In-Ga-Zn oxide (amorphous, 2:3:1 metal atomic ratio), O atom (bonded to 3 In; 3.57 Å from the defect) at an O vacancy (charge 0; the missing O was bonded to 2 In and 1 Ga; nearest metals Ga at 1.5 Å, In at 1.7 Å, In at 2.5 Å, Ga at 2.8 Å and Zn at 3.1 Å) / r²SCAN (remark: not checked against measurements; a learned potential made the glass; with the core hole its sign may differ) / initial-state O 1s binding-energy shift (relative to its element's mean in the defect-free film): -0.68 eV / initial-state O 1s binding-energy shift (relative to the same atom without the defect): -0.28 eV
indium gallium oxide (amorphous, 1 In per 2 Ga), O atom (bonded to 1 In and 2 Ga; 3.22 Å from the defect) at interstitial H (charge -1; as a hydroxyl; nearest metals Ga at 2.4 Å, Ga at 2.5 Å, Ga at 2.7 Å, Ga at 2.8 Å and In at 3.2 Å) / r²SCAN (remark: not checked against measurements; a learned potential made the glass; it may ionize in a larger cell; metals trap two of the electrons, and in HSE06 such forms are almost never as stable as charge +1; without the cell's charged background, about 0.2 eV higher per unit of positive charge; with the core hole its sign may differ) / initial-state O 1s binding-energy shift (relative to its element's mean in the defect-free film): -0.20 eV / initial-state O 1s binding-energy shift (relative to the same atom without the defect): 0.02 eV